{"formula": "Sn2GeSi9", "sg": "P3m1, no. 156", "case": "neutral V_Sn defect (next to 3 Ge and 1 Si), 48-atom cell", "xc": "LDA", "near-Fermi-level density of states (DOS, window half-width ≈ 0.4 eV) [states/eV per atom]": 0.177}